First-principles data

Within HSE06+D3, Sb2Se2Te (R-3m, no. 166) (at 2 GPa) is found to have a calculated band gap of 0.49 eV. Within r2SCAN, SrBi2O6 (P-31m, no. 162) (at 7.5 GPa) is found to have a hole mass (harmonic mean over directions) of 3.311 m_e. SnSi4C (Imm2) (-2.4% biaxial strain in the (001) plane) was studied in r2SCAN, where its lattice constant a equals 3.578 Å, its lattice constant b equals 3.688 Å, its lattice constant c equals 16.41 Å, its density equals 3.728 g/cm³, its mean distance to the nearest neighbour equals 2.195 Å and its shortest distance from Si to its first shell of neighbours equals 2.029 Å. Within SevenNet-l3i5 (machine-learned potential), Hf4Co3Au (Pm) is found to have a formation energy of -0.41 eV per atom. Within r2SCAN, Li2CdSiSe2Te2 (Fmm2, no. 42) (remark: without LO-TO splitting) is found to have a highest zone-center phonon of 407 cm⁻¹. Within r²SCAN+D3(BJ), Bi2Y2Te3S3 (Pm) is found to have a hole mass (harmonic mean over directions) of 0.540 m_e. Sn4C3O (R-3m, no. 166) was studied in PBEsol, where its volume equals 13.9 Å³ per atom. Al2CuInO5 (P3m1) was studied in rev-vdW-DF2, where its magnetic moment equals 0.01 μB per atom. Within PBEsol, LaCdGa2Al4 (P4/mmm) is found to have an elastic constant C33 of 136.2 GPa, an elastic constant C44 of 53.82 GPa, a Poisson's ratio (Hill average) of 0.281, a longitudinal speed of sound in a polycrystal of 4.862 km/s, a transverse speed of sound in a polycrystal of 2.683 km/s and an elastic Debye temperature of 326.9 K. Within r2SCAN, alpha-quartz germanium dioxide (P3121, no. 152) (-2% uniaxial strain along [0001]) is found to have an electron effective mass of 0.41 electron masses. Pd2CoNiSb8 (P-1, no. 2) (+1.5% biaxial strain in the (001) plane) was studied in LDA, where its density of states within about 0.4 eV of the Fermi level equals 0.492 states/eV per atom. SrRuS3 (Pnma, no. 62) was studied in HSE06, where its density of states within about 0.4 eV of the Fermi level equals 0.253 states/eV per atom, its spin polarisation near the Fermi level equals -74.15 % and its largest spin moment on one atom equals 1.218 μB. mercury sulfide (Pnma, no. 62) was studied in r²SCAN+rVV10, where its electron effective mass equals 0.34 electron masses. As measured, HgS (sphalerite, F-43m) has an electron mass of 0.045 m_e. Within TM, Pb2Cr3As2O2 (I-4m2) (remark: doubtful) is found to have a calculated band gap of 0.00 eV. Within HSE06, Na3Mn2BiO6 (C2, no. 5) (+2.25% biaxial strain in the (001) plane) is found to have a magnetic moment of 0.00 μB per atom. Within PBEsol, YNaSn2S4 (P2/m, no. 10) is found to have a formation energy of -1.11 eV per atom.